Computed values

According to r2SCAN+rVV10, a neutral vacancy on the Ba sublattice (site 1 of 2) in Ba₃Ti₂MnO₉ (barium titanium manganese oxide) (#164) (45-atom cell) has a largest single-site spin moment (m_max) of 2.549 μ_B.

According to PBEsol+U, the (0001) surface of AmCl3 (P63/m) (6.2 Å film) has a largest single-site spin moment (m_max) of 6.316 μ_B.

At the PBEsol+SOC level, a sheet of V2MnBr6 (C2/m) (1 layer) (remark: not the ground state) shows a largest single-site spin moment (m_max) of 4.423 μ_B and a magnitude of the largest atomic orbital magnetic moment of 0.010 μ_B.

According to r2SCAN, a substitutional N impurity at the O site (site 5 of 7) in Ba1 H2 O14 P4 Si1 (#2) (7.14% N) (remark: doubtful: the result may have an error that comes from the set-up or the analysis) has a largest single-site spin moment (m_max) of 0.298 μ_B.

At the rMS-RPBEl level, VRu₃Si₂ (vanadium ruthenium silicide) (#123) (remark: doubtful) shows a largest single-site spin moment (m_max) of 0.925 μ_B.

At the LAK level, a substitutional Pt impurity at the Cr site in KCrO₂ (potassium chromium oxide) (#12) (1 in 8) shows a largest single-site spin moment (m_max) of 2.862 μ_B.

According to TASK, VNbO4 (C2/c) has a largest single-site spin moment (m_max) of 1.889 μ_B.

At the HSE06 level, the (100) surface of MnBiS2Br (C2/m) (6.2 Å film) (remark: not the ground state) shows a largest single-site spin moment (m_max) of 4.571 μ_B.